Simulation summary

* B diffusion along the Σ3 (111)[1-10] symmetric tilt grain boundary in bcc W: DFT-PBEsol (remark: the same calculation in r2SCAN missed its lab check) boron interstitial migration energy in the [1-10] direction 2.57 eV, boron interstitial migration energy in the [11-2] direction 2.57 eV